First-principles data

crystal; system; method; remark; result
wz-AlN:Zn,Zr with 16.7% Zn and 16.7% Zr as percentages of all cation sites; Al32Zn8Zr8N48 SQS (one configuration), (0001) film strained biaxially by +2%, homogeneous +P to -P or reverse switching through the layered hexagonal structure; HSE06 on r2SCAN+rVV10 geometries; -; computed band gap (at the transition state) 1.70 eV
SiO2/4H-SiC(11-20) interface; "C atom (bonded to 1 H at 1.09 Å and 3 Si at 1.85 to 1.88 Å; bonded to the added H; 2.2 Å into the 4H-SiC from the interface) at a Si vacancy with added 2 H (charge -1; spin moment 1 μB; 2.1 Å into the 4H-SiC from the interface) in a stack"; HSE06; one small model of the interface; IAO partial charge on C in the ground state -1.01 e